First-principles data

| Crystal | Space group | Case | Method | Remark | Density of states within about 0.4 eV of the Fermi level [states/eV per atom] |
|---|---|---|---|---|---|
| C8Ta3Ti4V | C2/m | - | rVV10 | doubtful: the average over energy may be far from the value at the Fermi level itself, and can even change the other way | 0.350 |
| Cu2SSe | P3m1 | (100) in-plane biaxial strain of -2% | PBE+D3(BJ) | - | 0.343 |